Task: estimate the ωB97X-D3(BJ) result for the gas-phase abstraction Pt(CH3)2(cod) + NH2 → Pt(cyclo[CH2CH2CHCHCH2CHCHCH])(CH3)2 + NH3 (cod: 1,5-cyclooctadiene).
Answer: first product's Hirshfeld charge on platinum 0.35 e, r(N–H) for the bond formed in the second product 1.01 angstrom, N-H Mayer BO (bond formed, product 2) 1.00 and Hirshfeld partial charge q(N) in the second product -0.33 e